Calculated properties

- L12 Pd3Au, +2% biaxial strain in the (110) plane: RPBE (remark: doubtful) average Fermi velocity 2.497 10⁵ m/s
- cubic CsK3 in Fm-3m: PW91 (remark: doubtful) average Fermi velocity 5.240 10⁵ m/s
- alpha-MnTe in P6_3/mmc, -0.5% uniaxial strain along [1-100]: PBE average Fermi velocity 2.914 10⁵ m/s, largest single-site spin moment (m_max) 3.854 Bohr magnetons, strain energy per atom 0.122 meV/atom, longitudinal stress in uniaxial tension (+) or compression (−) -0.283 GPa [measured: unstrained MnTe (NiAs type, P63/mmc): ordered moment = 5 μB (for Mn)]
- L12 LaPd3 in Pm-3m, -3% biaxial strain in the (001) plane: r²SCAN average Fermi velocity 7.725 10⁵ m/s, strain energy per atom 21.34 meV/atom, average in-plane normal stress (+ tensile, − compressive) -6.484 GPa